{"formula": "monoclinic Te2SeSO8", "sg": "Cm, No. 8", "case": "-2.4% [100] uniaxial strain", "xc": "DFT-HSE06", "calculated electronic band gap [eV]": 4.18}
{"formula": "C4H12Br4FeP", "sg": "F-43m", "xc": "HSE06+D3", "cell length a [Å]": 11.14, "theoretical density [g cm⁻³]": 2.240, "average distance from each atom to its closest neighbor [Å]": 1.407}